Calculations on a missing Si atom close to the Si3N4/Si(111) heterointerface (0.7 Å on the Si side of interface 1, site with 1 N and 3 Si bonded neighbours) with TASK (remark: one site in one model; shallow levels aren't counted; a nearby site is lower; a lower state of another sort isn't counted; the defect moves or rebonds away from this site; includes a wider rearrangement of the stack) yield a stable charge with the Fermi level at the VBM of Si of 2 e and a stable charge with the Fermi level at the CBM of Si of -1 e.
Calculations on an interstitial H atom paired with a Hf atom occupying a Ga lattice site in β-gallium sesquioxide (lowest-energy configuration for each charge state) with HSE06 (remark: the pair may not be bound; not checked against measurements) yield a change in formation energy at a hydrostatic volume change of -1.5% (charge +2, Fermi level at the valence band top) of 192 meV, a change in formation energy at a hydrostatic volume change of +1.5% (charge +2, Fermi level at the valence band top) of -187 meV, a change in formation energy at -2% biaxial strain in the (001) plane (charge +2, Fermi level at the valence band top) of 348 meV, a change in formation energy at +2% biaxial strain in the (001) plane (charge +2, Fermi level at the valence band top) of -144 meV, a change in formation energy at -1% strain under uniaxial stress along [100] (charge +2, Fermi level at the valence band top) of 32 meV and a change in formation energy at +1% strain under uniaxial stress along [100] (charge +2, Fermi level at the valence band top) of -27 meV.
Calculations on a Ga atom (bonded to 3 C, and to N of the surface) of intact adsorbed GaMe3 on β-Si3N4 (10-10) with surface densities of 4.5 nm⁻² for NH2 and 4.5 nm⁻² for NH (θ = 0.76 nm⁻²) with r²SCAN+rVV10 yield a shortest bond length Ga-C of 1.99 Å, a longest bond length Ga-C of 2.01 Å, a bond length Ga-N (to the surface) of 2.13 Å and a height above the adsorbate-free surface's top heavy atom of 1.4 Å.
Calculations on [MnBr(H2O)5]+ in water (octahedral structure, 2S + 1 = 6) with ωB97M-V/SMD//B3LYP-D4 with no outer waters yield a HOMO energy of -9.035 eV, a LUMO energy (may be a diffuse state) of 0.351 eV, a continuum solvation energy of -388.2 kJ/mol and a dipole moment (about the center of mass) of 18.00 D.
With rev-vdW-DF2, we obtain for the reaction Rh(acac)(cod)* → Rh(cod)* + acac* on Rh(211) precovered with 7.9 O per nm² (1.78 nm² cell, acac: acetylacetonate, cod: 1,5-cyclooctadiene) (remark: this method missed its lab check on clean surfaces' barriers; the clean surface was searched harder than the layer; only an estimate, as no saddle converged; it binds differently on the clean surface) an energy of the transition state less that on the clean surface, both relative to the gas of 2.16 eV.
Calculations on H2O + Ga(OH)2(NHGaF(OH)(H2O))(H2O) = Ga(OH)2(NH2)(H2O) + GaF(OH)2(H2O) (aqueous, left to right) (1 mol dm⁻³ in pure water, undissociated forms, no explicit solvent) with DLPNO-CCSD(T)/CBS//B3LYP-D4 plus ωB97M-V/SMD solvation (remark: checked against only a few measurements) yield a Gibbs energy of reaction at 25 °C of -6.9 kJ/mol.
Calculations on an interstitial Li atom in gallium mononitride (charge +1, C3v symmetry, local vibrational mode: the 2nd highest of 2, in a phonon gap) with r²SCAN (remark: its lab check passed, but had no case like this) yield a harmonic wavenumber of 490 cm-1 and a harmonic wavenumber (⁶Li in place of ⁷Li at the defect's Li) of 520 cm-1.
With optB88-vdW//rev-vdW-DF2, we obtain for the reaction Ni(Me-amd)2* + H* → Ni(Me-amd)* + HMe-amd* on Ni/Si-terminated NiSi(111) precovered with 2.6 H per nm² (1.54 nm² cell, HMe-amd: N,N'-dimethylacetamidine, Me-amd: N,N'-dimethylacetamidinate) (remark: the same calculation in rev-vdW-DF2 missed its lab check on clean surfaces' barriers; the clean surface's cell may differ in width) an energy of the transition state less that on the clean surface, both relative to the gas of 0.26 eV.
Calculations on a free-standing 6-cation-layer (01-11) slab of hexagonal P-3m1 La2O3 (indexed using lattice parameters 3.9, 3.9 and 6.1 Å, 2×1 simulation cell, 8 H2O per 55 Å² added to each of the two surfaces) with PBEsol on r²SCAN+rVV10 geometries (remark: not checked against measurements) yield an energy relative to the bulk hexagonal (P-3m1) phase and free H2O at 0 K of -400.3 meV per cation.
Calculations on a C atom (bonded to H and 2 C; one of 4 alike) of intact adsorbed MgCp2 on clean m-HfO2(-111) (θ = 0.76 nm⁻²) with r²SCAN+rVV10 (remark: partly dissociated, with a bond stretched by over 18%) yield a bond length C-H of 1.08 Å, a shortest bond length C-C of 1.41 Å, a longest bond length C-C of 1.42 Å and a height above the adsorbate-free surface's top heavy atom of 1.2 Å.
Calculations on Cl at a vacancy trap site in columbium (No. 229) (Cl coordination: 5 Nb, incl. E_f(vacancy), Cl source: Cl2 gas) with RPBE on rescaled r²SCAN geometries (remark: not checked against measurements) yield a solution energy (without zero-point energy) of 1.42 eV and a solution energy (with zero-point energy from r2SCAN) of 1.43 eV.
With r²SCAN ΔSCF on r²SCAN+rVV10 geometries, we obtain for a Xe atom (no bond to the surface) of reacted XeF2 (split into Xe (with no bond to the surface) and 2 × F (on Ti)) on bare anatase TiO2(101) (coverage 0.86 per nm²) (remark: its lab check passed, but had no case like this; other products may be lower) a core-level Xe 3d5/2 binding energy (from the vacuum level of the adsorbate-free surface, calibrated to one measured line) of 674.81 eV.
Calculations on Pt at the Cu(111)/TiN(111) coincidence interface with Ti-terminated TiN (solute coverage 1 atom per 0.66 nm², 4:3 coincidence cell, 30° rotation, TiN strained -2.4% and -2.4%) with RPBE (remark: not checked against measurements; an idealized interface, with no sites tried inside the TiN) yield a segregation energy from a substitutional site in bulk Cu (negative if bound) (most stable site) of -0.47 eV.
With LAK ΔSCF on r²SCAN geometries, we obtain for an O atom (neighbours Ga at 1.85 Å (which has 3 O), Ga at 1.85 Å (4 O), In at 2.24 Å (6 O); 2.82 Å from the defect) at interstitial H (charge -1; as H on metal; nearest metals Ga at 1.6 Å, In at 2.0 Å, In at 3.1 Å, In at 3.3 Å and In at 3.4 Å) in amorphous In-Ga-Zn oxide (In:Ga:Zn = 4:1:1) (remark: not checked against measurements; a learned potential made the glass; usually not the lowest form at this charge; includes a lasting rearrangement of the glass; without the cell's charged background, about 0.2 eV higher per unit of positive charge) a core-level O 1s binding-energy shift (relative to its element's mean in the defect-free film) of 0.74 eV.
Calculations on AlH3(N(CH3)3) adsorbed on Al/Co-terminated CoAl(110) precovered with 3.3 PF3 per nm² (0.91 nm² cell) with r²SCAN+rVV10//rev-vdW-DF2 (remark: the same calculation in rev-vdW-DF2 missed its lab check on clean surfaces; it may split as it lands; the slab's lower magnetic state isn't used) yield a change in adsorption energy from the clean surface (positive if weaker) of 0.01 eV.
Calculations on Ta-O bond breaking by H2PO4⁻(aq) in Ta2O5 modeled as a TaO(OH)2-OTaO(OH)2 cluster (+3 explicit H₂O, c(etchant) = 1 mol/L, metal first coordinates the entering group, alternative to the most favorable path found) with r²SCAN-D4/SMD//B3LYP-D4 (remark: this method missed its lab check; rough, as a constrained structure stands in for a saddle; the metal has fewer neighbors than in many solids, so may react far more easily than its film; the metal may hold too few waters; ωB97M-V's barriers on metals are below measured ones; forms with a further bridge, which can be much lower, were left out) yield a Gibbs energy barrier at 25 °C (largest rise from the reactants or any minimum reached first) of 54.9 kJ/mol.
Calculations on a Cd atom occupying an In lattice site in bixbyite diindium trioxide (charge +1, spin 1, on the In site with 6 O at a mean 2.19 Å, about C2 symmetry, nucleus: O with 3 In at 2.16 to 2.19 Å and 1 Cd at 2.25 Å, 2.84 Å from the atom with the most spin, mean of 2 alike) with HSE06 (remark: a lower, rearranged state exists) yield a principal ¹⁷O hyperfine value (smallest in size) of 3.52 MHz, a principal ¹⁷O hyperfine value (middle in size) of 4.56 MHz, a principal ¹⁷O hyperfine value (largest in size) of -26.1 MHz and a core-polarization part of the isotropic ¹⁷O hyperfine coupling of 9.03 MHz.
With r²SCAN, we obtain for interstitial oxygen near the interfaces of a HfO2/SiO2 bilayer dielectric on Si(110) (0.4 Å into the Si from interface 1, the upper (110) face of Si against SiO2, bonded to 2 Si at charge 0, bonded to 2 Si at charge -2, Fermi level at the VBM of Si, against O2 molecules) (remark: one site in one model; not checked against measurements) a formation energy (charge 0) of -3.83 eV.
Calculations on substitutional Bi in cubic diamond (carbon) (q = +1) with r²SCAN + T-matrix (remark: not checked against measurements) yield a lowest resonant phonon-scattering frequency (sharp or broad, from the scattering phase shifts) of 5.0 THz.
With ωB97M-V with measured sublimation enthalpies, we obtain for the reaction Ru(acac)2(CO)2(g) + 2 SiH4(g) → Ru(s) + 2 SiH3OC(CH3)(CHC(CH3)(O))(g) + CHCOH(g) + 1/2 O2(g) (acac: acetylacetonate) (remark: this method missed its lab check) a reaction enthalpy at 298 K of 3.25 eV.
Calculations on a surface Mo atom (bonded to 10 Mo, and to 2 O of the adsorbate; 0.1 Å above the adsorbate-free surface's top heavy atom) beside reacted SO2 (split into 2 × O (on Mo) and S (on Mo)) on adsorbate-free Mo (110) facet (θ = 0.89 nm⁻²) with PBEsol ΔSCF on r²SCAN+rVV10 geometries (remark: other products may be lower) yield a core-level Mo 3d5/2 binding energy (from the Fermi level, calibrated to one measured line) of 228.12 eV and a core-level Mo 3d5/2 binding-energy shift (relative to the substrate's own line) of 0.22 eV.
Calculations on the band of the antisymmetric deformation of CH3 bonded to Ge (2 modes per cell) at the reacting site before the step CH3* + H* → CH4(g) (at two bonded surface atoms (Ge-CH3 and Ge-H)) on Si(110) surface with all other sites capped by H (lateral cell size 1.3 nm²) with PBEsol (remark: not checked against measurements; rough, from few k-points) yield an infrared intensity (per cell, summed over both in-plane directions) of 9.2 km/mol.
Calculations on an O atom (neighbours Ga at 1.86 Å (which has 4 O), Ga at 1.89 Å (4 O), Zn at 1.99 Å (4 O); 2.47 Å from the defect) at an O vacancy (charge +2; the missing O was bonded to 2 Ga and 1 Zn; nearest metals Zn at 2.1 Å, Ga at 2.4 Å, Ga at 2.6 Å, Ga at 2.9 Å and Ga at 3.2 Å) in amorphous gallium-zinc oxide (5:1 Ga:Zn) (broadening width 1 eV, energies corrected to reproduce the experimental peak in ZnO) with LAK with a full core hole on r²SCAN geometries (remark: such values missed their lab check; a learned potential made the glass) yield an onset of the O K-edge absorption (where the cross-section reaches 0.25 Mb) of 532.66 eV, a centroid of the O K-edge absorption (over 528 to 548 eV) of 538.39 eV, a peak energy of the O K-edge absorption (1st of 3 peaks) of 535.1 eV, a peak energy of the O K-edge absorption (2nd of 3 peaks) of 539.7 eV and a peak energy of the O K-edge absorption (3rd of 3 peaks) of 542.4 eV.
Calculations on an oxygen divacancy in α-quartz silicon(IV) oxide (total magnetization (μB): 0 for q = +2, 1 for q = +1) with r²SCAN (remark: one charge is never the lowest (negative U); an unsure charge correction) yield a mass-weighted displacement ΔQ between the charge states (+2/+1) of 3.27 amu^½ Å and a largest displacement of an atom between the charge states (+2/+1) of 0.54 Å.